First-principles data

hybrid DFT (HSE06) predicts that the (100) facet of perovskite YGaO3 [#62] (8.3 Å thick film) has a surface energy per unit area of 1.32 J/m^2. vdW-DF3-opt2 gives the (11-20) facet of BaTiF6 (barium hexafluorotitanate) [#166] (7.4 Å thick film) (remark: doubtful: it includes the strain energy of another functional's geometry) a surface energy per unit area of 0.31 J/m^2. hybrid DFT (HSE06) gives the (100) facet of YbAu3 [#59] (4.9 Å thick film) (remark: doubtful: it includes the strain energy of another functional's geometry) a surface energy per unit area of 0.62 J/m^2. PET-OMat-S+D3(BJ) (machine-learned potential) predicts that the (0001) surface of rhombohedral NdOF [R-3m] (19.5 Å film) has a surface energy per unit area of 1.15 J/m^2. PET-OMat-S (machine-learned potential) gives the (110) facet of MgY2Sc [#99] (12.4 Å thick film) a surface energy per unit area of 0.85 J/m^2. DFT (r2SCAN) predicts that the (100) facet of TaNi5 [#65] (3.6 Å thick film) has a surface energy per unit area of 2.66 J/m^2. PET-OMat-S (machine-learned potential) gives the (010) facet of Ti5MoC6 [#12] (13.7 Å thick film) a surface energy per unit area of 3.17 J/m^2. hybrid DFT (HSE06) gives the (100) facet of Zr2ZnAl [#139] (10.7 Å thick film) (remark: doubtful: it includes the strain energy of another functional's geometry) a surface energy per unit area of 1.69 J/m^2. hybrid DFT (HSE06) gives the (11-20) facet of BaTlAs [#156] (6.9 Å thick film) (remark: doubtful: it includes the strain energy of another functional's geometry) a surface energy per unit area of 0.44 J/m^2. hybrid DFT (HSE06) gives the (101) facet of Zr5Ga3 [#140] (9.5 Å thick film) (remark: doubtful: it includes the strain energy of another functional's geometry) a surface energy per unit area of 1.77 J/m^2. WC gives the (100) facet of KTlCu2Cl4 [#23] (11.0 Å thick film) (remark: doubtful: it includes the strain energy of another functional's geometry) a surface energy per unit area of 0.18 J/m^2. MS-B86bl predicts that the (001) facet of L-Mg2NF (5.0 Å thick film) has a surface energy per unit area of 0.81 J/m^2. SOGGA predicts that the (110) facet of MnFePtNi3 [#99] (7.4 Å thick film) (remark: doubtful: it includes the strain energy of another functional's geometry) has a surface energy per unit area of 2.40 J/m^2. MS0 predicts that the (001) surface of HfPdAu2 [Pmmn] (5.0 Å film) (remark: doubtful: it includes the strain energy of another functional's geometry) has a surface energy per unit area of 1.35 J/m^2. hybrid DFT (HSE06) gives the (100) surface of SrFeO2Cl [C2/m] (9.5 Å film) (remark: not the ground state) a surface energy per unit area of 0.77 J/m^2. HISS gives the (100) facet of Co2Zn2Ga [#127] (8.8 Å thick film) (remark: doubtful: it includes the strain energy of another functional's geometry) a surface energy per unit area of -0.21 J/m^2.